1. Co5NiIn2 [I4/mmm]: SevenNet-0 (machine-learned potential) (remark: doubtful: the cell and its end members may not have kept one structure) energy relative to the composition-weighted average of Ni3In and Co3In in their Pm-3m forms 4.484 meV/atom
2. CuFe2S3 [Pnma], neutral H in an interstitial position (H_{i}), 24-site supercell: PBEsol+DMFT long-time d-shell moment in the paramagnet (maximum over sites) 0.598 μB, largest instantaneous d-electron local moment 1.893 μB
3. BaO9Sr2V3 [P-3m1]: r²SCAN+D3(BJ) (remark: doubtful: the cells may be in different spin or electronic states, so their differences needn't come from the stated change) electronic DOS in a window of about ±0.4 eV centered on the Fermi energy 0.359 states/eV per atom
4. Na2O6TeZr [R-3], vanadium replacing Zr, substitution level 1/4: DFT-PBEsol reflectance at 589 nm 17.25 %, real part of the complex refractive index at 589 nm 2.407, optical constant k at λ = 589 nm 0.166, real part of the complex refractive index at 193 nm 1.691, optical constant k at λ = 193 nm 0.884
5. YNi2Ga [P63/mmc], (10-10) surface, 10.6 Å film: DFT (LDA) vacuum work function 3.68 eV
6. KNO2 [P21/c], (010) face, 14.3-Å-thick slab: hybrid DFT (HSE06) mean distance to the closest neighbouring atom 1.619 angstrom, film thickness t from the outermost nuclear positions 12.67 angstrom, minimum distance between any two atoms 1.238 angstrom
7. Cu8In [Immm]: DFT (r2SCAN) electronic DOS in a window of about ±0.4 eV centered on the Fermi energy 0.290 states/eV per atom
8. CdHg3Te4 [R3m], (11-20) surface, 9.2 Å film: r²SCAN+D3(BJ)-ATM (remark: doubtful: it includes the strain energy of another functional's geometry) surface energy σ 0.25 J/m²
9. Fe3PdPt2, (101)-oriented film, approximately 10 Å in thickness, {301}-oriented in the parent tetragonal frame, silver in place of the outermost platinum: DFT (r2SCAN) electronic DOS in a window of about ±0.2 eV centered on the Fermi energy 0.584 states/eV per atom, spin polarization near E_F -49.22 %, largest local spin magnetic moment μ_spin 3.293 μB
10. Mo3W4 [R3m], neutral W vacancy (VW) (next to 5 Mo and 3 W), 28-site supercell: r²SCAN+SOC electronic DOS in a window of about ±0.4 eV centered on the Fermi energy 0.501 states/eV per atom
11. RaS2 [C2/c], Se replacing S (SeS), substitution level 1/16: hybrid DFT (HSE06) substitution energy 0.10 eV
12. MnP-type PtSi: rMS-RPBEl electronic DOS in a window of about ±0.4 eV centered on the Fermi energy 0.247 states/eV per atom
13. Cr5KS8 [C2/m], neutral S vacancy (VS) (site 2 of 4), 28-site supercell: DFT-PBEsol (remark: not the ground state; doubtful: the moment doesn't fit the electron count, so bands are partly filled on this k-mesh) net spin magnetisation per cell 29.87 μB, largest local spin magnetic moment μ_spin 2.848 μB
14. S4SnZr [C2/m], neutral S vacancy (VS) (next to 2 Sn and 1 Zr), vs. pure elements, 36 atoms/cell: r²SCAN+D3(BJ)-ATM defect formation energy 2.82 eV
15. Ag2Al [P-62m]: r²SCAN+rVV10 average volume per atom 16.2 A^3/atom
16. BiInMg2 [P4/mmm]: r²SCAN+SOC electronic DOS in a window of about ±0.4 eV centered on the Fermi energy 0.357 states/eV per atom
17. C6HfTa5 [P4/mmm], neutral antisite Hf on the Ta sublattice (HfTa) (site 2 of 3), 48-site supercell: HISS electronic DOS in a window of about ±0.4 eV centered on the Fermi energy 0.227 states/eV per atom
18. MgYAlGe2 [P3m1], Li substituting for Mg, 25% Li: DFT-PBEsol electronic DOS in a window of about ±0.4 eV centered on the Fermi energy 0.219 states/eV per atom
19. LiS2Y [I41/amd], (110) face, 9.5-Å-thick slab: HISS electron affinity (EA) 2.58 eV
20. Hf2Se6Ti [P-31m], freestanding sheet, 2 monolayers: optB86b-vdW electron affinity (EA) 5.39 eV
21. ordered Sr0.5Ca1.5PtCuAl4 [Cm]: hybrid DFT (HSE06) electronic DOS in a window of about ±0.4 eV centered on the Fermi energy 0.330 states/eV per atom, energy relative to the composition-weighted average of Sr2PtCuAl4 and Ca2PtCuAl4 in their Amm2 forms 5.421 meV/atom
22. CN4Ta3V2 [P-6m2], neutral C vacancy (Vac_{C}), 40-site supercell: DFT (r2SCAN) electronic DOS in a window of about ±0.4 eV centered on the Fermi energy 0.342 states/eV per atom
23. NbPdGe [P-62m], neutral H interstitial, 27-atom cell, from the pure elements: DFT-PBEsol defect formation energy 0.24 eV
24. YFe2Ge2 [I4/mmm]: PBEsol+DMFT long-time d-shell moment in the paramagnet (maximum over sites) 0.615 μB, largest instantaneous d-electron local moment 1.834 μB, quasiparticle mass renormalization 1.673